DFT results

## Li$_{2}$H$_{6}$SO$_{3}$ (space group Amm2)
DFT (r2SCAN) results
remark: doubtful: it includes the strain energy of another functional's geometry
E$_{mix}$ (ref. LiH$_{3}$O$_{2}$ and LiH$_{3}$S$_{2}$, both C2/m): 15.99 meV per atom